Calculated properties

Au single atom + 2 V_Se2 (adjacent columns) in free-standing 1H-MoSe2 monolayer by rev-vdW-DF2 on r2SCAN+rVV10 geometries (remark: the same calculation in r2SCAN+rVV10 missed its lab check) => energy relative to the free atom (at the transition state for passing through) -2.17 eV, energy relative to an adatom on the pristine sheet (at the transition state for passing through) -1.23 eV
one Br atom on free-standing monolayer h-BN with a six-atom pore (one ring) whose 6 edge atoms are each terminated by one H by HSE06-D3(BJ) on r2SCAN+rVV10 geometries (remark: r2SCAN+rVV10 missed the one such barrier measured; partly strain, at r2SCAN+rVV10's lattice constant) => energy relative to the free atom (at the transition state for passing through) 1.08 eV, energy relative to ½ Br2 (at the transition state for passing through) 2.23 eV, energy relative to an adatom on the pristine sheet (at the transition state for passing through) 1.50 eV
single Cr atom on suspended 1H-MoS2 monolayer with a nearest opposite-face pair of S vacancies at 2% biaxial tension by r2SCAN+rVV10 (remark: this method missed its lab check; the top is a crossing of two electronic states) => energy relative to the free atom (at the transition state for passing through) -0.55 eV, energy relative to bulk Cr (at the transition state for passing through) 3.20 eV, energy relative to an adatom on the pristine sheet (at the transition state for passing through) 0.96 eV
one S atom on suspended graphene with a hexavacancy whose 6 rim carbons are each passivated by one H by RPBE-D3(0) on r2SCAN+rVV10 geometries (remark: r2SCAN+rVV10 missed the one such barrier measured; partly strain, at r2SCAN+rVV10's lattice constant) => energy relative to the free atom (at the transition state for passing through) -0.41 eV, energy relative to an adatom on the pristine sheet (at the transition state for passing through) 0.20 eV